First-principles data

| Crystal | System | Theory | Remark | E(TS) − E(adsorbed reactants) [eV] | Transition state energy ETS referenced to the non-interacting reactants [eV] | Reverse barrier from the adsorbed products [eV] | Overall kinetic barrier (largest E_later − E_earlier over all pairs of states, counting desorption) [eV] |
|---|---|---|---|---|---|---|---|
| α-cristobalite SiO2(101) slab with 4.9 single Si–OH groups per square nanometer of surface | reaction B-O-H* + SiCl4 → B-O-SiCl3* + HCl (next cycle's ligand exchange; following O-H* + BCl3 → O-BCl2* + HCl and then O-BCl2* + H2O → O-BCl(OH)* + HCl and then O-BCl(OH)* + H2O → O-B(OH)2* + HCl; the grafted B is bonded to one O of the surface), 1.63 nm² cell | r2SCAN+rVV10 | this method missed its lab check on barriers | 1.09 | 0.64 | 1.18 | 1.09 |